Computed values

[optB86b-vdW] Au2PbS3 (Cc), uniaxially strained by +1% along [010]: theoretical lowest direct bandgap = 0.321 eV
[DFT (PBEsol)] CaMgAsI (Pmm2), biaxially strained by +1% in the (001) plane: strain energy per atom = 0.576 meV per atom, mean in-plane stress (negative in compression) = 0.276 GPa